Computed values

With DFT-r2SCAN, we obtain for a Ti(Zr) center in rhombohedral ZrTaSi₂ (R3̄m) (1 in 7) a unit cell dimension a of 3.701 Å, a lattice constant c of 18.19 Å, a doped-site bond distance d_avg, averaged over the 6 nearest neighbours of 2.587 Å and a relative change in volume per atom of -1.203 %. With DFT-PBE, we obtain for Ti substituting for Ta in TaNbN2 (Imm2) (1 in 9) a unit cell dimension a of 2.904 Å, a cell length b of 2.905 Å, a lattice constant c of 10.31 Å, a doped-site bond distance d_avg, averaged over the 6 nearest neighbours of 2.225 Å and a relative change in volume per atom of -0.636 %. Calculations on rhombohedral CuZnSe₂ (R3m) with DFT-PBE yield a unit cell dimension a of 3.963 Å and a lattice constant c of 19.59 Å. Calculations on tetragonal NbRu₃ (P4/mmm) (under -1.6% of biaxial strain in the (001) plane) with DFT-PBEsol yield a unit cell dimension a of 3.788 Å and a lattice constant c of 3.922 Å. With DFT-PBEsol, we obtain for an In(Al) center (next to 6 Al, 2 Cu and 4 W) in tetragonal W₂CuAl₅ (P4/mmm) (1 in 20) a unit cell dimension a of 3.768 Å, a lattice constant c of 8.237 Å, a doped-site bond distance d_avg, averaged over the 12 nearest neighbours of 2.801 Å and a relative change in volume per atom of 1.358 %. With DFT-PBEsol, we obtain for a W(Hf) center in trigonal Ti₂HfCN₂ (P3̄m1) (1 in 4) a unit cell dimension a of 3.060 Å, a lattice constant c of 7.480 Å, a doped-site bond distance d_avg, averaged over the 6 nearest neighbours of 2.196 Å and a relative change in volume per atom of -1.572 %. Calculations on a Ga(Si) center in tetragonal SnSi₂Ge₃ (I4̄m2) (under +1% of biaxial strain in the (001) plane, 25% Ga) with DFT-PBEsol yield a unit cell dimension a of 4.085 Å, a lattice constant c of 17.26 Å, a doped-site bond distance d_avg, averaged over the 4 nearest neighbours of 2.458 Å and a relative change in volume per atom of 1.109 %. Calculations on a Sr(Ba) center in hexagonal BaAlSi (P6̄m2) (1 in 8) with DFT-r2SCAN yield a unit cell dimension a of 4.296 Å, a lattice constant c of 5.162 Å, a doped-site bond distance d_avg, averaged over the 12 nearest neighbours of 3.547 Å and a relative change in volume per atom of -1.242 %. With DFT-PBE, we obtain for tetragonal Nb₃B₂ (P4/mbm) a unit cell dimension a of 6.212 Å, a lattice constant c of 3.297 Å, a mass density of 7.840 g/cc, a mean nearest-neighbour distance of 2.231 Å and an average distance between Nb and its 6 nearest neighbours of 2.527 Å. Measurements on Nb3B2 (P4/mbm) find a = 6.185, c = 3.281 Å (U3Si2 type) and a density of 7.906 g/cm³ (X-ray density). Calculations on hexagonal TaWMo₂S₈ (P6̄m2) with PBE+D3(BJ) yield a unit cell dimension a of 3.189 Å and a lattice constant c of 24.06 Å. With DFT-PBEsol, we obtain for cubic RuSi₂ (Fm3̄m) a unit cell dimension a of 5.638 Å, a mass density of 5.827 g/cc, a mean nearest-neighbour distance of 2.441 Å and an average distance between Ru and its 8 nearest neighbours of 2.441 Å. With DFT-PBE, we obtain for hexagonal TaNb₂N₃ (P6̄m2) a unit cell dimension a of 2.957 Å and a lattice constant c of 8.665 Å.